Calculated properties

r2SCAN meta-GGA run on tetragonal CoLaPO [#129] finished: average volume per atom = 16 Å³ per atom